DFT results

Q: What does r²SCAN give for LuTeH (P-6m2)?
A: The harmonic mean of the directional hole effective masses is 0.192 m0.

Task: estimate the RPA@r2SCAN result for orthorhombic Ti3Fe (Immm).
Answer: formation energy per atom -0.12 eV atom⁻¹

Q: What does PBEsol give for tetragonal Ta3Au2 (I4/mmm) (remark: without LO-TO splitting)?
A: The maximum zone-center phonon frequency (no LO-TO splitting) is 183 cm⁻¹.

Task: estimate the HSE06 result for rhombohedral ordered Mg0.25Zn0.75S0.25Te0.75 (R3m) (at the lattice parameters of CdZn3STe3).
Answer: calculated band gap E_g 2.06 eV

Q: What does B3PW91 give for tetragonal Li2SiN2 (I4/mmm)?
A: The calculated band gap E_g is 2.20 eV.

Q: What does HSE03 give for rhombohedral CdGaSbS (R3m)?
A: The calculated band gap E_g is 0.70 eV.

Q: What does rVV10 give for trigonal H2AsPZrO6 (P3m1)?
A: The formation energy per atom is -1.90 eV atom⁻¹.

Task: estimate the PBEsol result for CuAl5 (Pmmm) (remark: without LO-TO splitting).
Answer: maximum zone-center phonon frequency (no LO-TO splitting) 331 cm⁻¹

Q: What does r²SCAN give for tetragonal BaCu2B2 (I4/mmm)?
A: The theoretical density is 5.848 g/cm3, the mean NN distance is 2.317 Å, the cell parameter a is 3.782 Å, the lattice constant c is 11.36 Å and the average distance from the Cu site to its 4 nearest neighbors is 2.056 Å.

Task: estimate the LDA result for tetragonal NiRh2Ga3 (P4/mmm) (at the lattice parameters of IrRh2Ga3).
Answer: electronic DOS in a window of about ±0.2 eV centered on the Fermi energy 0.531 states/eV per atom

Experimentally, unstrained MgSe (zinc blende, F-43m) has a band gap of 4.05 eV (300 K).
Task: estimate the r2SCAN+D3(BJ) result for tetragonal magnesium selenide (MgSe) (P42/mnm) (under biaxial strain of -0.8% in the (100) plane).
Answer: calculated band gap E_g 3.39 eV

Task: estimate the r²SCAN result for hexagonal KAgSe (P63/mmc) (remark: without LO-TO splitting).
Answer: maximum zone-center phonon frequency (no LO-TO splitting) 154 cm⁻¹